With HSE06, we obtain for tantalum-site titanium (site 2 of 2) in tetragonal hafnium tantalum niobium carbide HfTaNbC<sub>3</sub> [P4mm] (on 1 of 8 sublattice sites) an energy of substitution of -0.70 eV.